DFT results

We ran TPSS on Pb substituting for Al (site 1 of 3) in In2Al3Sb5 (Cm) (1 in 9) (remark: doubtful: it includes the strain energy of another functional's geometry) and found that its substitution energy is 0.99 eV.